According to HSE, the neutral magnesium vacancy (VMg) (8-fold site) in ordered Mg0.75Zn0.25La (space group P4/mmm, No. 123) (32-atom supercell) has a N(E) within ~0.4 eV of E_F of 0.892 states/eV per atom. According to HSE, C2 Hf1 Ta1(1 0 1) (space group P4/nmm, No. 129) (9.0 Å thick layer) (remark: doubtful: it includes the strain energy of another functional's geometry) has a specific surface energy of 3.99 J/m2.